First-principles data

crystal & symmetry & system & theory & result & measured \\
\hline
ReMoSSe$_3$ & P3m1, #156 & - & PBE+D3(BJ) & atomic volume 18.9 Å³/atom & - \\
rock salt RbBr & - & under 3 GPa & r2SCAN meta-GGA & a 6.596 angstrom; crystal density 3.828 g cm⁻³; mean NN distance 3.298 angstrom; smallest first-neighbour distance of bromine 3.298 angstrom; distance from Br to its farthest first-shell neighbor 3.298 angstrom; volumetric strain -13.64 % & RbBr (Fm-3m) at ambient pressure: a = 6.86 Å; RbBr (cubic, Fm-3m) at ambient pressure: density 3.35 g/cm³ (298 K) \\